Calculated properties

Compound  Case  Theory  Remark  Result
AlCl2(H2O)-NH2 + H2O2 reaction in water (Al–N bond oxidation, cluster model of AlN)  extra explicit H2O: 3, etchant: 1 mol/L, reaction type: multistep oxidation  DLPNO-CCSD(T)/CBS//B3LYP-D4 plus ωB97M-V/SMD solvation  this method missed its lab check; includes the metal's uptake of water; the metal may hold too few waters  complexation free energy at 25 °C (reactant complex minus separated reactants) 4.6 kJ/mol; activation free energy ΔG‡ from the isolated reactants to TS1 at 25 °C (H transfer with formation of the Al-O bond) 63.5 kJ/mol; ΔG of the intermediate vs. separated reactants (bond intact, new ligand other than H2O on the metal, 25 °C) 9.5 kJ/mol; G(TS2) − G(separated reactants), N–O forms, Al–N breaks, O–O breaks, 2 H transfers, 25 °C 164.5 kJ/mol; Gibbs energy ΔG of the post-reactive complex relative to the reactants at infinite separation (25 °C) -93.5 kJ/mol
the aqueous cleavage of the Si-Si bond of SiF3-SiH3 (a cluster model of silicon) by OH⁻ with N(CH3)4⁺  3 further explicit waters, etchant at 1 mol/L, its parts already together, associative path  PBE0-D3(BJ)/SMD//B3LYP-D4  this method missed its lab check  complexation free energy at 25 °C (reactant complex minus separated reactants) 28.7 kJ/mol; ΔG of the first intermediate (adduct) vs. separated reactants at 25 °C -70.0 kJ/mol; ΔG_TS2 (Si-Si breaking, T = 25 °C, relative to the free reactants) 5.5 kJ/mol; ΔG(separated reactants → Int2) at 25 °C, with the bond cleaved and a new substituent on the central atom -20.5 kJ/mol; free energy at 25 °C of the third activated complex (2 hydrogen transfers) with the separated reactants taken as zero -14.5 kJ/mol; Gibbs energy ΔG of the post-reactive complex relative to the reactants at infinite separation (25 °C) -164.8 kJ/mol
aqueous cleavage of the Si-O bond of Si(OH)3-OGe(OH)3 (a cluster model of SiGe's oxide) by HF2⁻ with NH4⁺  explicit solvation by 3 extra waters, 1 molar etchant in preassociated form, associative channel  ωB97M-V/C-PCM//B3LYP-D4  this method missed its lab check  complexation free energy at 25 °C (reactant complex minus separated reactants) 4.5 kJ/mol; Gibbs free energy of the first transition state (Si-F bond formation) relative to the separated reactants at 25 °C 42.4 kJ/mol; ΔG of the first intermediate (adduct) vs. separated reactants at 25 °C 23.1 kJ/mol; G_rel of intermediate 2 (adduct, 25 °C, reference: reactants at infinite separation) 34.1 kJ/mol; Gibbs energy ΔG of the post-reactive complex relative to the reactants at infinite separation (25 °C) 3.9 kJ/mol
cleavage of the W–O bond by aqueous F⁻ in the WO2(OH)-OWO2OH cluster model of WO3  4 additional explicit water molecules, 1 M etchant, pathway in which the metal first binds the incoming group  PBE0-D3(BJ)/SMD//B3LYP-D4  this method missed its lab check; includes the metal's uptake of water; the metal may hold too few waters; forms with a further bridge, which can be much lower, were left out  complexation free energy at 25 °C (reactant complex minus separated reactants) -43.9 kJ/mol; activation free energy ΔG‡ from the isolated reactants to TS1 at 25 °C (H transfer with formation of the W-F bond) -38.8 kJ/mol; ΔG of the first intermediate (bond unbroken, new non-aqua ligand on the metal) vs. separated reactants at 25 °C -74.3 kJ/mol; ΔG(separated reactants → TS2) at 25 °C (H transfer) -48.7 kJ/mol; second-intermediate free energy referenced to the free reactants (bond not yet broken, entering group other than water bonded to the metal, 25 °C) -50.8 kJ/mol; Gibbs free energy of TS3 (W-O bond cleavage) relative to the separated reactants at 25 °C -39.2 kJ/mol
aqueous cleavage of the Sn-O bond of Sn(OH)3-OIn(OH)2(H2O) (a cluster model of an oxide of In, Ga, Zn or Sn, such as IGZO or ITO) by H2O2 (keeping its O-O bond)  3 additional explicit water molecules, 1 M etchant, pathway in which the metal first binds the incoming group  r²SCAN-D4/SMD//B3LYP-D4  this method missed its lab check; includes the metal's uptake of water; the metal may hold too few waters; forms with a further bridge, which can be much lower, were left out  complexation free energy at 25 °C (reactant complex minus separated reactants) -105.6 kJ/mol; activation free energy ΔG‡ from the isolated reactants to TS1 at 25 °C (H transfer with formation of the Sn-O bond) -84.6 kJ/mol; ΔG of the intermediate vs. separated reactants (bond intact, new ligand other than H2O on the metal, 25 °C) -116.2 kJ/mol; Gibbs free energy of TS2 (Sn–O bond cleavage) relative to the separated reactants at 25 °C -65.2 kJ/mol; Gibbs energy ΔG of the post-reactive complex relative to the reactants at infinite separation (25 °C) -81.6 kJ/mol
In–N bond cleavage in In(OH)2(H2O)-NH2 (a cluster model of InN) by HCl in aqueous solution  reactants plus 3 explicit H2O, preformed etchant complex conc. 1 M, incoming group attaches to the metal first  ωB97M-V/C-PCM//B3LYP-D4  this method missed its lab check; includes the metal's uptake of water; the metal may hold too few waters  complexation free energy at 25 °C (reactant complex minus separated reactants) -80.4 kJ/mol; Gibbs free energy of the first transition state (In-Cl bond formation) relative to the separated reactants at 25 °C -67.4 kJ/mol; ΔG of the intermediate vs. separated reactants (bond intact, new ligand other than H2O on the metal, 25 °C) -106.2 kJ/mol; Gibbs free energy of TS2 (In–N bond cleavage) relative to the separated reactants at 25 °C -53.8 kJ/mol; Gibbs energy ΔG of the post-reactive complex relative to the reactants at infinite separation (25 °C) -82.4 kJ/mol
the aqueous cleavage of the Si-O bond of SiF3-OSi(CH3)3 (a cluster model of a silylated oxide or low-k film) by water  3 further explicit waters, in pure water, associative path  ωB97M-V/SMD//B3LYP-D4  this method missed its lab check  complexation free energy at 25 °C (reactant complex minus separated reactants) 27.7 kJ/mol; ΔG of the first intermediate (adduct) vs. separated reactants at 25 °C 20.9 kJ/mol; G_rel of intermediate 2 (adduct, 25 °C, reference: reactants at infinite separation) 23.7 kJ/mol; free energy of adduct intermediate IM3 with respect to the isolated reactants at 25 °C 26.7 kJ/mol; ΔG_TS4 relative to the sum of the isolated reactants (Si-O scission, T = 25 °C) 41.1 kJ/mol
the aqueous cleavage of the Ge-Si bond of GeH2(SiH3)-SiH3 (a cluster model of SiGe) by HF2⁻  no further explicit waters, etchant at 1 mol/L, direct path with no adduct  r²SCAN-D4/SMD//B3LYP-D4  this method missed its lab check; with so few waters the separated reactants lie too high, so the etchant seems too reactive  complexation free energy at 25 °C (reactant complex minus separated reactants) 23.7 kJ/mol; Gibbs energy of the transition state relative to the separated reactants (2 Ge-F bonds form, Ge-Si breaks and H transfer, 25 °C) 137.7 kJ/mol; Gibbs energy ΔG of the post-reactive complex relative to the reactants at infinite separation (25 °C) 25.0 kJ/mol
aqueous cleavage of the Ti-N bond of Ti(NH2)3-NHTi(NH2)3 (a cluster model of a nitrogen-rich nitride of Ti) by acid hydrolysis with H3O⁺  hydrolytic pathway, 1 M etchant, 3 added explicit waters  ωB97M-V/C-PCM//B3LYP-D4  this method missed its lab check; includes the metal's uptake of water; the metal may hold too few waters; forms with a further bridge, which can be much lower, were left out  complexation free energy at 25 °C (reactant complex minus separated reactants) -501.0 kJ/mol; ΔG‡ (Ti–N cleavage, 25 °C, vs. separated reactants) -451.8 kJ/mol; Gibbs energy ΔG of the post-reactive complex relative to the reactants at infinite separation (25 °C) -483.3 kJ/mol
the aqueous cleavage of the Si-O bond of Si(OH)3-OSn(OH)3 (a cluster model of a silicate of Sn) by OH⁻  3 further explicit waters, etchant at 1 mol/L, associative path  PBE0-D3(BJ)/SMD//B3LYP-D4  this method missed its lab check; includes the metal's uptake of water; the metal may hold too few waters; forms with a further bridge, which can be much lower, were left out  complexation free energy at 25 °C (reactant complex minus separated reactants) -90.2 kJ/mol; activation free energy ΔG‡ from the isolated reactants to TS1 at 25 °C (H transfer with formation of the Si-O bond) -15.8 kJ/mol; Gibbs energy of the addition intermediate at 25 °C measured from the isolated reactants -37.9 kJ/mol; Gibbs free energy of TS2 (Si–O bond cleavage) relative to the separated reactants at 25 °C -28.0 kJ/mol; Gibbs energy ΔG of the post-reactive complex relative to the reactants at infinite separation (25 °C) -78.0 kJ/mol
aqueous cleavage of the Hf-O bond in Hf(OH)3-OZr(OH)3 (cluster model of doped or mixed HfO2) by HF with H3O⁺  reactants plus 3 explicit H2O, preformed etchant complex conc. 1 M, incoming group attaches to the metal first  LC-ωPBE-D3(BJ)/SMD//B3LYP-D4  this method missed its lab check; includes the metal's uptake of water; the metal may hold too few waters; forms with a further bridge, which can be much lower, were left out  complexation free energy at 25 °C (reactant complex minus separated reactants) -154.9 kJ/mol; G(TS2, 2 H transfers) − G(separated reactants) at 25 °C -144.8 kJ/mol; Gibbs free energy of TS3 (Hf-O bond cleavage) relative to the separated reactants at 25 °C -131.6 kJ/mol
cleavage of the Si–O bond in the cluster model Si(NH2)2(OH)–OSiH3 of silicon oxynitride by HF with H3PO4 in water  explicit solvation by 3 extra waters, 1 molar etchant in preassociated form, associative channel  r²SCAN-D4/SMD//B3LYP-D4  this method missed its lab check  complexation free energy at 25 °C (reactant complex minus separated reactants) -16.6 kJ/mol; ΔG of the first intermediate (adduct) vs. separated reactants at 25 °C -59.2 kJ/mol; ΔG(separated reactants → TS2) at 25 °C (H transfer) -59.3 kJ/mol; G_rel of intermediate 2 (adduct, 25 °C, reference: reactants at infinite separation) -87.3 kJ/mol; Gibbs energy of the third activated complex (Si-O bond forming) minus the summed Gibbs energies of the individual reactants at 25 °C -45.6 kJ/mol; free energy of adduct intermediate IM3 with respect to the isolated reactants at 25 °C -78.9 kJ/mol
oxidation in aqueous solution of the Si-Si bond in SiH2-Si on an edge of a ten-silicon-atom cage capped with H, mimicking a (100) face, by H2O2 together with F⁻ ions  stepwise oxidation mechanism, with 3 additional explicit waters, etchant as a preformed complex at 1 M  LC-ωPBE-D3(BJ)/SMD//B3LYP-D4  this method missed its lab check  complexation free energy at 25 °C (reactant complex minus separated reactants) 20.5 kJ/mol; ΔG_TS1 vs. isolated reactants (Si–O bond making plus 2 H transfers, T = 25 °C) 76.1 kJ/mol; Gibbs energy of the addition intermediate at 25 °C measured from the isolated reactants 78.7 kJ/mol; relative Gibbs energy of TS2 at 25 °C (forming Si-O, breaking Si-Si and O-O, transferring H, separated reactants = 0) 124.2 kJ/mol; Gibbs energy ΔG of the post-reactive complex relative to the reactants at infinite separation (25 °C) -446.9 kJ/mol
the aqueous cleavage of the B-O bond of B(OH)2-OSi(OH)3 (a cluster model of borosilicate glass) by HF  2 further explicit waters, etchant at 1 mol/L, associative path  LC-ωPBE-D3(BJ)/SMD//B3LYP-D4  this method missed its lab check  complexation free energy at 25 °C (reactant complex minus separated reactants) 22.3 kJ/mol; activation free energy ΔG‡ from the isolated reactants to TS1 at 25 °C (H transfer with formation of the B-F bond) 62.8 kJ/mol; ΔG of the first intermediate (adduct) vs. separated reactants at 25 °C 28.5 kJ/mol; G_rel of intermediate 2 (adduct, 25 °C, reference: reactants at infinite separation) 35.9 kJ/mol; Gibbs free energy of TS3 (B-O bond cleavage) relative to the separated reactants at 25 °C 52.1 kJ/mol; Gibbs energy ΔG of the post-reactive complex relative to the reactants at infinite separation (25 °C) 18.9 kJ/mol
F⁻-assisted hydrolysis of the Si–O bond in Si(OSiH3)3-OH (SiO2 cluster model) in aqueous solution  3 extra explicit H2O, [etchant] = 1 M, associative pathway  ωB97M-V/C-PCM//B3LYP-D4  this method missed its lab check  complexation free energy at 25 °C (reactant complex minus separated reactants) 17.3 kJ/mol; ΔG_TS1 vs. isolated reactants (Si–O bond making plus 2 H transfers, T = 25 °C) 68.0 kJ/mol; ΔG of the first intermediate (adduct) vs. separated reactants at 25 °C 49.4 kJ/mol; G(TS2, 2 H transfers) − G(separated reactants) at 25 °C 63.0 kJ/mol; G_rel of intermediate 2 (adduct, 25 °C, reference: reactants at infinite separation) 51.8 kJ/mol; Gibbs free energy of TS3 (Si-O bond cleavage) relative to the separated reactants at 25 °C 53.2 kJ/mol
aqueous etching reaction in which HF acts with H3PO4 to split the Si–N bond of SiH(OH)2-NHSiH3 (a model cluster for Si3N4)  explicit solvation by 3 extra waters, 1 molar etchant in preassociated form, associative channel  ωB97M-V/SMD//B3LYP-D4  this method missed its lab check  complexation free energy at 25 °C (reactant complex minus separated reactants) 21.5 kJ/mol; ΔG_TS1 vs. isolated reactants (Si–F bond making plus 2 H transfers, T = 25 °C) 39.3 kJ/mol; Gibbs energy of the addition intermediate at 25 °C measured from the isolated reactants -18.0 kJ/mol; Gibbs energy ΔG of the post-reactive complex relative to the reactants at infinite separation (25 °C) -50.7 kJ/mol
aqueous oxidation of the Si-Si bond of Si(NH2)3-SiH3 (a cluster model of silicon-rich nitride) by peracetic acid  extra explicit H2O: 3, etchant: 1 mol/L, reaction type: multistep oxidation  r²SCAN-D4/SMD//B3LYP-D4  this method missed its lab check  complexation free energy at 25 °C (reactant complex minus separated reactants) 8.3 kJ/mol; Gibbs free energy of the first transition state (Si-O bond formation) relative to the separated reactants at 25 °C 31.3 kJ/mol; Gibbs energy of the addition intermediate at 25 °C measured from the isolated reactants -31.7 kJ/mol; relative free energy of TS2 with respect to the isolated reactants (2 Si-O bonds formed, Si-Si and O-O bonds broken, at 25 °C) -35.4 kJ/mol; Gibbs energy ΔG of the post-reactive complex relative to the reactants at infinite separation (25 °C) -597.6 kJ/mol
Si-Si bond cleavage in SiF3-SiH3 (a cluster model of silicon) by NH2O⁻ in aqueous solution  3 extra explicit H2O, [etchant] = 1 M, associative pathway  ωB97M-V/SMD//B3LYP-D4  this method missed its lab check  complexation free energy at 25 °C (reactant complex minus separated reactants) 36.3 kJ/mol; ΔG of the first intermediate (adduct) vs. separated reactants at 25 °C -40.5 kJ/mol; G(TS2) − G(separated reactants) for the Si–O bond-forming and H-transfer step at 25 °C -17.9 kJ/mol; G_rel of intermediate 2 (adduct, 25 °C, reference: reactants at infinite separation) -66.1 kJ/mol; Gibbs free energy of TS3 (Si-N bond cleavage) relative to the separated reactants at 25 °C -49.0 kJ/mol; free energy of adduct intermediate IM3 with respect to the isolated reactants at 25 °C -82.6 kJ/mol
wet-etch step in which aqueous OH⁻ with N(CH3)4⁺ cleaves the Ge-Ge bond of Ge(OH)3-GeH3 (cluster model of Ge)  explicit solvation by 3 extra waters, 1 molar etchant in preassociated form, associative channel  LC-ωPBE-D3(BJ)/SMD//B3LYP-D4  this method missed its lab check  complexation free energy at 25 °C (reactant complex minus separated reactants) 10.7 kJ/mol; Gibbs free energy of the first transition state (Ge-O bond formation) relative to the separated reactants at 25 °C 34.6 kJ/mol; ΔG of the first intermediate (adduct) vs. separated reactants at 25 °C 17.2 kJ/mol; ΔG_TS2 (Ge-Ge breaking, T = 25 °C, relative to the free reactants) 70.2 kJ/mol; ΔG(separated reactants → Int2) at 25 °C, with the bond cleaved and a new substituent on the central atom 65.4 kJ/mol; Gibbs free energy change at 25 °C from the isolated reactants to the third transition state (transfer of hydrogen) 78.1 kJ/mol
aqueous Ge-Si scission with the HF/H3O⁺ pair as the etchant (Ge(SiH3)2(OH)-SiH3 cluster for SiGe)  explicit solvation by 3 extra waters, 1 molar etchant in preassociated form, direct channel, not via an adduct  r²SCAN-D4/SMD//B3LYP-D4  this method missed its lab check  complexation free energy at 25 °C (reactant complex minus separated reactants) 12.2 kJ/mol; Gibbs free energy of the transition state (Ge–F formation, Ge–Si cleavage, 2 H transfers) relative to the separated reactants at 25 °C 159.9 kJ/mol; Gibbs energy ΔG of the post-reactive complex relative to the reactants at infinite separation (25 °C) -4.4 kJ/mol
Al–O bond cleavage in AlCl2(H2O)-OAl(OH)2(H2O) (a cluster model of Al2O3) by H2O2 in aqueous solution with the reagent's O–O bond left intact  3 additional explicit water molecules, 1 M etchant, pathway in which the metal first binds the incoming group  r²SCAN-D4/SMD//B3LYP-D4  this method missed its lab check; includes the metal's uptake of water; the metal may hold too few waters; forms with a further bridge, which can be much lower, were left out  complexation free energy at 25 °C (reactant complex minus separated reactants) -36.4 kJ/mol; activation free energy ΔG‡ from the isolated reactants to TS1 at 25 °C (H transfer with formation of the Al-O bond) 3.4 kJ/mol; ΔG of the intermediate vs. separated reactants (bond intact, new ligand other than H2O on the metal, 25 °C) -33.3 kJ/mol; Gibbs free energy of TS2 (Al–O bond cleavage) relative to the separated reactants at 25 °C 14.5 kJ/mol; Gibbs energy ΔG of the post-reactive complex relative to the reactants at infinite separation (25 °C) -13.2 kJ/mol
Si(GeH3)(OH)2-GeH3 + H2O2 reaction in water (Si–Ge bond oxidation, cluster model of SiGe)  extra explicit H2O: 6, etchant: 1 mol/L, reaction type: multistep oxidation  LC-ωPBE-D3(BJ)/SMD//B3LYP-D4  this method missed its lab check  complexation free energy at 25 °C (reactant complex minus separated reactants) 15.0 kJ/mol; activation free energy ΔG‡ from the isolated reactants to TS1 at 25 °C (H transfer with formation of the Si-O bond) 74.9 kJ/mol; Gibbs energy of the addition intermediate at 25 °C measured from the isolated reactants 69.3 kJ/mol; G(TS2) − G(separated reactants), Ge–O forms, Si–Ge breaks, O–O breaks, 2 H transfers, 25 °C 101.4 kJ/mol; Gibbs energy ΔG of the post-reactive complex relative to the reactants at infinite separation (25 °C) -449.7 kJ/mol
the aqueous cleavage of the Si-O bond of Si(OH)2F-OSi(OH)3 (a cluster model of SiO2) by acid hydrolysis with H3O⁺  no further explicit waters, etchant at 1 mol/L, associative path  PBE0-D3(BJ)/SMD//B3LYP-D4  this method missed its lab check; with so few waters the separated reactants lie too high, so the etchant seems too reactive  complexation free energy at 25 °C (reactant complex minus separated reactants) -16.3 kJ/mol; activation free energy ΔG‡ from the isolated reactants to TS1 at 25 °C (H transfer with formation of the Si-O bond) 87.5 kJ/mol; Gibbs energy of the addition intermediate at 25 °C measured from the isolated reactants 57.7 kJ/mol; ΔG(TS2, Si–O cleavage + H transfer) vs. separated reactants at 25 °C 71.5 kJ/mol; Gibbs energy ΔG of the post-reactive complex relative to the reactants at infinite separation (25 °C) 33.2 kJ/mol
W–O bond cleavage in WO2(OH)-OWO2OH (WO3 cluster model) by HO2⁻ in aqueous solution with the anion's O–O bond left intact  3 additional explicit water molecules, 1 M etchant, pathway in which the metal first binds the incoming group  LC-ωPBE-D3(BJ)/SMD//B3LYP-D4  this method missed its lab check; includes the metal's uptake of water; the metal may hold too few waters; forms with a further bridge, which can be much lower, were left out  complexation free energy at 25 °C (reactant complex minus separated reactants) -113.8 kJ/mol; Gibbs free energy of the first transition state (W-O bond formation) relative to the separated reactants at 25 °C -96.3 kJ/mol; ΔG of the intermediate vs. separated reactants (bond intact, new ligand other than H2O on the metal, 25 °C) -100.7 kJ/mol; Gibbs free energy of TS2 (W–O bond cleavage) relative to the separated reactants at 25 °C -66.6 kJ/mol; Gibbs energy ΔG of the post-reactive complex relative to the reactants at infinite separation (25 °C) -77.4 kJ/mol
H3O⁺-mediated hydrolytic cleavage of the Si–Si bond in the silicon model cluster SiF3-SiH3 in aqueous acid  3 extra explicit H2O, [etchant] = 1 M, associative pathway  DLPNO-CCSD(T)/CBS//B3LYP-D4 plus ωB97M-V/SMD solvation  this method missed its lab check; probably too high, as the hydronium must stay beside the bond  complexation free energy at 25 °C (reactant complex minus separated reactants) 40.6 kJ/mol; activation free energy ΔG‡ from the isolated reactants to TS1 at 25 °C (H transfer with formation of the Si-O bond) 105.3 kJ/mol; Gibbs energy of the addition intermediate at 25 °C measured from the isolated reactants 78.0 kJ/mol; G(TS2) − G(separated reactants) for Si–Si cleavage with H transfer at 25 °C 185.0 kJ/mol; Gibbs energy ΔG of the post-reactive complex relative to the reactants at infinite separation (25 °C) -56.6 kJ/mol
the aqueous oxidation of the Si-Ge bond of Si(OH)F2-GeH3 (a cluster model of SiGe) by HO2⁻  3 further explicit waters, etchant at 1 mol/L, multistep oxidation  ωB97M-V/C-PCM//B3LYP-D4  this method missed its lab check  complexation free energy at 25 °C (reactant complex minus separated reactants) -38.2 kJ/mol; Gibbs energy of the addition intermediate at 25 °C measured from the isolated reactants -52.0 kJ/mol; ΔG(isolated reactants → TS2) at 25 °C (Ge-O formation, Si-Ge and O-O cleavage and H transfer in TS2) -22.2 kJ/mol; Gibbs energy ΔG of the post-reactive complex relative to the reactants at infinite separation (25 °C) -514.0 kJ/mol
Si-Si bond cleavage in SiH(SiH3)2-SiH3 (a cluster model of silicon) by HF2⁻ in aqueous solution  4 extra explicit H2O, [etchant] = 1 M, associative pathway  r²SCAN-D4/SMD//B3LYP-D4  this method missed its lab check  complexation free energy at 25 °C (reactant complex minus separated reactants) 24.5 kJ/mol; ΔG_TS1 vs. isolated reactants (Si–F bond making plus 2 H transfers, T = 25 °C) 70.2 kJ/mol; Gibbs energy of the addition intermediate at 25 °C measured from the isolated reactants 63.3 kJ/mol; Gibbs free energy of TS2 (Si–Si cleavage with 2 H transfers) relative to the separated reactants at 25 °C 117.0 kJ/mol; Gibbs energy ΔG of the post-reactive complex relative to the reactants at infinite separation (25 °C) -31.5 kJ/mol
titanium–oxygen bond rupture by H2O2 in water, with the oxygen–oxygen bond preserved, for the Ti(OSiH3)2(OH)–OSiH3 cluster representing titanium silicate  3 additional explicit water molecules, 1 M etchant, pathway in which the metal first binds the incoming group  LC-ωPBE-D3(BJ)/SMD//B3LYP-D4  this method missed its lab check; includes the metal's uptake of water; the metal may hold too few waters; forms with a further bridge, which can be much lower, were left out  complexation free energy at 25 °C (reactant complex minus separated reactants) 20.8 kJ/mol; Gibbs free energy of the first transition state (Ti-O bond formation) relative to the separated reactants at 25 °C 37.9 kJ/mol; ΔG of the first intermediate (bond unbroken, new non-aqua ligand on the metal) vs. separated reactants at 25 °C 29.4 kJ/mol; G(TS2, 3 H transfers) − G(separated reactants) at 25 °C 46.7 kJ/mol; second-intermediate free energy referenced to the free reactants (bond not yet broken, entering group other than water bonded to the metal, 25 °C) 5.7 kJ/mol; free energy at 25 °C of the third activated complex (2 hydrogen transfers) with the separated reactants taken as zero 14.4 kJ/mol
corner-site SiH-Si bond of a Si10 cluster model of H-terminated Si(111), oxidized in water by a H2O2 + HCl mixture  microsolvated by 3 additional waters, 1 M etchant with its components preassociated, oxidation in a single step  PBE0-D3(BJ)/SMD//B3LYP-D4  this method missed its lab check  complexation free energy at 25 °C (reactant complex minus separated reactants) 32.9 kJ/mol; GTS − G_reactants (separated reactants) for making 2 Si-O bonds, breaking Si-Si and O-O and transferring 2 H, at 25 °C 128.3 kJ/mol; Gibbs energy ΔG of the post-reactive complex relative to the reactants at infinite separation (25 °C) -421.6 kJ/mol
Hf–O bond cleavage in Hf(OH)3-OHf(OH)3 (a cluster model of HfO2) by H3PO4 in aqueous solution  6 additional explicit water molecules, 1 M etchant, pathway in which the metal first binds the incoming group  ωB97M-V/C-PCM//B3LYP-D4  this method missed its lab check; includes the metal's uptake of water; the metal may hold too few waters; forms with a further bridge, which can be much lower, were left out  complexation free energy at 25 °C (reactant complex minus separated reactants) -171.1 kJ/mol; Gibbs free energy of the first transition state (Hf-O bond formation) relative to the separated reactants at 25 °C -144.9 kJ/mol; ΔG of the intermediate vs. separated reactants (bond intact, new ligand other than H2O on the metal, 25 °C) -205.2 kJ/mol; Gibbs energy ΔG of the post-reactive complex relative to the reactants at infinite separation (25 °C) -193.1 kJ/mol
reaction of Si(NH2)2(OH)-N(SiH3)2 (cluster model of silicon nitride) with HO2⁻ in water that cleaves the Si-N bond of the cluster while leaving the O-O bond of HO2⁻ intact  3 extra explicit H2O, [etchant] = 1 M, associative pathway  r²SCAN-D4/SMD//B3LYP-D4  this method missed its lab check  complexation free energy at 25 °C (reactant complex minus separated reactants) -11.1 kJ/mol; Gibbs free energy of the first transition state (Si-O bond formation) relative to the separated reactants at 25 °C 41.0 kJ/mol; ΔG of the first intermediate (adduct) vs. separated reactants at 25 °C -2.9 kJ/mol; G_rel of intermediate 2 (adduct, 25 °C, reference: reactants at infinite separation) 42.1 kJ/mol; Gibbs free energy of TS3 (Si-N bond cleavage) relative to the separated reactants at 25 °C 45.3 kJ/mol; Gibbs energy ΔG of the post-reactive complex relative to the reactants at infinite separation (25 °C) -37.9 kJ/mol
TaO(OH)2-OTaO(OH)2 + NH2OH(aq) (Ta–O cleavage, attack via the etchant's O, Ta2O5 cluster model)  3 additional explicit water molecules, 1 M etchant, pathway in which the metal first binds the incoming group  PBE0-D3(BJ)/SMD//B3LYP-D4  this method missed its lab check; includes the metal's uptake of water; the metal may hold too few waters; forms with a further bridge, which can be much lower, were left out  complexation free energy at 25 °C (reactant complex minus separated reactants) -60.0 kJ/mol; activation free energy ΔG‡ from the isolated reactants to TS1 at 25 °C (H transfer with formation of the Ta-O bond) -50.2 kJ/mol; ΔG of the first intermediate (bond unbroken, new non-aqua ligand on the metal) vs. separated reactants at 25 °C -85.3 kJ/mol; ΔG(separated reactants → TS2) at 25 °C (H transfer) -57.1 kJ/mol; second-intermediate free energy referenced to the free reactants (bond not yet broken, entering group other than water bonded to the metal, 25 °C) -60.8 kJ/mol; Gibbs free energy of TS3 (Ta-O bond cleavage) relative to the separated reactants at 25 °C -28.7 kJ/mol